Simulation summary

* CaLa₂O₂F₄ (space group I4/mmm): hybrid DFT (HSE06) calculated smallest direct band-gap energy Eg,dir 6.35 eV
* Sc₄Zr₃O₁₂ (space group R3): hybrid DFT (HSE06) calculated E_gap 5.77 eV
* (0001)-oriented Zr₃Hg₂N₂ surface (space group R3̄m): DFT (r2SCAN) (remark: on (0001), nearest to Hg) kinetic barrier to dissociative adsorption of H₂O gas with the r2SCAN meta-GGA 1.14 eV, dissociation barrier of adsorbed H₂O (r2SCAN) 1.39 eV, r2SCAN saddle-point energy for H₂O dissociation 1.14 eV
* Zn12ScHfTi4O7N11 (space group Pc): DFT (r2SCAN) shear modulus 50 GPa, Young's modulus of elasticity 134 GPa
* β-NaAlO₂: DFT (r2SCAN) cell volume per atom 12.2 Å3/atom
* HgAl₄ (space group Cmcm): DFT (r2SCAN) cell volume per atom 17.9 Å3/atom
* (111)-oriented A15 Nb₃Pt surface: DFT (r2SCAN) work function Φ 3.86 eV
* ZnIn3Al3SnN8 (space group P1): G0W0@r2SCAN (with r2SCAN's spin-orbit coupling added) calculated Eg^dir (G0W0+SOC) 2.55 eV, lowest direct bandgap relative to the fundamental bandgap (one-shot GW with spin-orbit interaction) 0.00 eV
* CsScTe₂ (space group P6₃/mmc): r2SCAN+rVV10 cell volume per atom 35.4 Å3/atom
* NbNi₃ (space group P6₃/mmc): RPBE DFT-RPBE adsorption energy E_ads of O -0.70 eV
* NaAlSiTeSe₂S (space group P1): r2SCAN+rVV10 calculated E_gap 2.33 eV
* beta-ZnMoO₄: r2SCAN+U+rVV10 magnetic moment 0.00 μB/atom
* Rb₂CaHgF₆ (space group R3): DFT (r2SCAN) magnetic moment 0.00 μB/atom
* KCuU₂V₂O₁₂ (space group Pc): DFT (r2SCAN) mass density 4.96 g/cm³, decomposition energy ΔEd (compound minus competing phases) 20 meV atom⁻¹, E_coh per atom 5.99 eV per atom
* Ba₂CaZn₂ (space group I4/mmm): DFT (r2SCAN) mass density 4.21 g/cm³, E_coh per atom 1.97 eV per atom, total DOS at the Fermi energy 0.88 per eV per atom
* Al₂CS (space group P4̄m2): DFT (r2SCAN) shear modulus 75 GPa